## monoclinic ZrO2, interstitial C atom, net magnetization 0 μB (q = +4), 1 μB (q = +3), metastable geometry for q = +3
DD-r2SCAN results
remark: one charge is never the lowest (negative U); such values missed their lab check
vertical emission energy for radiative electron capture at charge state +4: 0.96 eV
vertical optical ionization energy, electron to the conduction band, initial charge state +3: 4.76 eV